Calculated properties

RPBE + dilute-defect thermodynamics with r²SCAN vibrations predicts that the $\mathrm{Ni_{i}}$ defect in dinickel silicide [Pnma] (near-⟨010⟩ Ni-Ni split interstitial on the Ni site) (remark: not checked against measurements) has a log10 of the equilibrium defect site fraction (per lattice site) at 400 °C, on-stoichiometry of -20.1, a log10 of the equilibrium defect concentration per lattice site at 400 °C with 0.2 at.% excess Ni of -18.8 and a log10 of the equilibrium defect concentration per lattice site at 400 °C with 0.2 at.% excess Si of -24.0.
G0W0@ωB97X-D3(BJ)//ωB97X-D3(BJ) predicts that gaseous PtCl2(cod) (name: dichloro(1,5-cyclooctadiene)platinum) (remark: not checked against measurements) has an IE of occupied level 25, numbered from the top with degenerate levels merged of 23.5 eV, an IE of occupied level 26, numbered from the top with degenerate levels merged of 25.5 eV and an IE of occupied level 27, numbered from the top with degenerate levels merged of 27.2 eV.
r²SCAN predicts that a Zn atom (bonded to 4 O; 2.36 Å from the defect) at interstitial H (charge -1; as a hydroxyl; nearest metals Zn at 2.4 Å, In at 2.5 Å, Zn at 2.6 Å, Zn at 3.0 Å and In at 3.0 Å) in amorphous 2:1:2 indium-gallium-zinc oxide (remark: not checked against measurements; a learned potential made the glass; it may ionize in a larger cell; metals trap two of the electrons, and in HSE06 such forms are almost never as stable as charge +1; includes a lasting rearrangement of the glass; without the cell's charged background, about 0.2 eV higher per unit of positive charge; with the core hole its sign may differ) has an initial-state Zn 1s core-level binding energy shift relative to the Zn average in the defect-free film of -0.40 eV and a Zn 1s binding energy shift in the initial-state approximation, relative to the same atom without the defect of -0.01 eV.
r²SCAN gives C on N's site at the threading mixed (a+c) dislocation in aluminum nitride [P6$_{3}$mc] (1/3⟨11-23⟩ dislocation on (1$\bar{1}$00), line parallel to [0001], energetically preferred core among those found, defect–defect distance along the line 10.0 Å) a shortest interatomic distance from C in the bulk crystal (charge state -1) of 1.89 Å and a q_Löwdin(C), bulk, defect charge -1 of -1.23 e.